Computed values

Task: estimate the PET-OMat-S (machine-learned potential) result for Ni2BiBr (space group P-4m2).
Answer: G_H 10.75 GPa, polycrystalline Young's modulus (Hill) 30.21 GPa, C11 69.80 GPa, C12 26.83 GPa, C13 49.67 GPa and C33 133.3 GPa

Task: estimate the DFT (PBEsol) result for PdNi2 (space group C2/c) (-0.8% biaxial strain in the (010) plane).
Answer: atomic volume 11.8 Å³/atom